Simulation summary

formula & space group & system & theory & result & measured \\
\hline
InAlP$_{2}$ & P$\bar{4}$m2 & at the lattice parameters of GaAlP$_{2}$ & r²SCAN & hole eff. mass (directional harmonic avg.) 0.298 m_e & - \\
zinc-blende boron phosphide & F$\bar{4}$3m & - & r²SCAN & hole eff. mass (directional harmonic avg.) 0.259 m_e & - \\
ScGaAl$_{2}$N$_{4}$ & P4mm & - & GGA-PBEsol & hole eff. mass (directional harmonic avg.) 0.304 m_e; G$_{Hill}$ 171.6 GPa; VRH Young's modulus 412.3 GPa; elastic modulus C$_{11}$ 486.8 GPa; elastic modulus C$_{12}$ 45.11 GPa & - \\
SiC & P3m1 & at 2.5 GPa & GFN1-xTB (tight binding) & hole eff. mass (directional harmonic avg.) 0.927 m_e & SiC (6H, P63mc): hole mass = 1 m_e (p-type, Hall measurements) \\